According to B2GP-PLYP-D3(BJ)//ωB97X-D3(BJ), the polar dissociation of an isolated MnH(CO) molecule to MnH⁻ and CO⁺ by electron impact (remark: not checked against measurements; spin-contaminated) has a thermochemical threshold at 0 K of 13.77 eV.

According to PBEsol ΔSCF on r2SCAN+rVV10 geometries, a C atom (in C3H7Cl2Si; bonded to 2 H, C and Si) of reacted Si(nPr)Cl3 (split into C3H7Cl2Si (on Hf and O) and Cl (on Hf)) on hydroxylated monoclinic HfO<sub>2</sub>(-111) surface (2.3 terminal OH/nm², 2.3 bridging OH/nm²) (coverage 0.76 per nm²) (remark: not checked against measurements; other products may be lower) has a core-level C 1s binding-energy shift (relative to C bonded to 2 H, C and Si in gaseous Si(nPr)Cl3) of -1.33 eV.

At the harmonic transition-state theory on optB88-vdW//rev-vdW-DF2 level, the reaction SiBr2Cl* → SiBr2* + Cl* on Si/Ti-terminated C54-TiSi2(131) (axes a < b < c) (remark: the same calculation in rev-vdW-DF2 missed its lab check on barriers; a reactant or product has no intact minimum; further bonds break past the saddle) shows a base-10 logarithm of the forward reaction rate constant in s⁻¹ at 200 °C of 11.7, a base-10 logarithm of the forward reaction rate constant in s⁻¹ at 300 °C of 11.9 and a base-10 logarithm of the forward reaction rate constant in s⁻¹ at 400 °C of 12.0.

At the DFT-r2SCAN level, an In atom (neighbours O at 2.07, 2.10, 2.11, 2.12 and 2.39 Å; nearest metal Ga at 3.08 Å; 6.15 Å from the defect) at an O vacancy holding one H (charge 0; as H on metal; the missing O was bonded to 3 Ga; nearest metals Ga at 1.8 Å, Ga at 2.0 Å, Ga at 2.7 Å, Ga at 3.1 Å and Ga at 3.4 Å) in non-crystalline In-Ga oxide of metal composition In:Ga = 1:5 (remark: a learned potential made the glass; this form is never the stable one in HSE06) shows a local s spin magnetization inside the PAW sphere of 0.006 electrons, a p-projected spin density integrated over the atomic PAW sphere of 0.000 electrons and a d spin density integrated over the atom's PAW sphere of 0.001 electrons.